Simulation summary

r2SCAN with HSE06 band edges run on yttrium scandium oxide (YSc3O6) in No. 11, interstitial scandium (Sc_{i}), optimal growth conditions for forming the defect (remark: further charges may be stable) finished: formation energy E_f of the defect with charge +3 for a Fermi level at the top of the valence band = -8.23 eV, formation energy E_f of the defect with charge +2 for a Fermi level at the top of the valence band = -4.92 eV